DFT results

Within SCAN, a (100)-oriented monoclinic GaAlO3 surface (d_slab = 11.5 Å) (remark: doubtful: it includes the strain energy of another functional's geometry) is found to have a surface energy of 0.83 J/m2. Fe(W) (next to 6 S) in a sheet of W2MoS4Se2 (25% Fe-doped) was studied in r2SCAN, where its work function equals 5.14 eV. TaMoN2 (P-6) was studied in PBEsol, where its density of states within about 0.4 eV of the Fermi level equals 0.494 states/eV per atom, its shear modulus (Hill average) equals 116.5 GPa, its Young's modulus (Hill average) equals 311.6 GPa, its elastic constant C11 equals 445.4 GPa, its elastic constant C12 equals 278.9 GPa and its elastic constant C13 equals 208.2 GPa. Within LDA, a (100)-oriented ordered W0.5Mo0.5N surface (Pnnm) (d_slab = 7.3 Å) is found to have a work function of 4.88 eV. Within PBEsol, As(S) in a sheet of MoSSe (8.33% As-doped) is found to have a height between the outermost atoms of 3.478 Å, a mean distance from the doped site to its 3 nearest neighbours of 2.567 Å and a change in area per atom of 0.067 %. Sn6MgZnO8 (P1) was studied in LDA+U, where its mean electron effective mass equals 0.45 m_e. Within rVV10, a two-dimensional structure of TiSnSe4 (P2/m) (1 layer thick) is found to have a work function of 5.73 eV. Zn(Cd)^{0} (site 1 of 3) in ordered Zn0.25Cd0.75S (Cm) (simulation box of 32 atoms) was studied in B3LYP, where its computed widest gap near the Fermi level equals 2.637 eV and its computed gap between filled and empty levels equals 2.637 eV. Within SevenNet-l3i5+D3(BJ) (machine-learned potential), S(Se) in marcasite-type iron diselenide (Pnnm) (1 in every 16 substituted) is found to have a substitution energy of -0.35 eV. Within PET-OMAD-S (machine-learned potential), In3Al5As8 (Amm2) is found to have a volume of 24.7 Å³/atom. Within PBE, Se(S) (next to 4 W and 2 Zr) in ZrWS2 (Pmm2) (12.5% Se-doped) is found to have a lattice constant a of 3.342 Å, a lattice constant b of 3.400 Å, a lattice constant c of 5.763 Å, a mean distance from the doped site to its 6 nearest neighbours of 2.681 Å and a change in volume per atom of 1.976 %. Within PBE, LiMg2Ag3 (P-3m1) is found to have a density of states within about 0.4 eV of the Fermi level of 0.319 states/eV per atom, a shear modulus (Hill average) of 18.52 GPa, a Young's modulus (Hill average) of 50.09 GPa, a highest zone-centre vibration of the computed cell of 312.1 cm⁻¹, a Drude plasma energy (mean over directions) of 7.856 eV and a Drude plasma energy (in the basal plane) of 7.901 eV.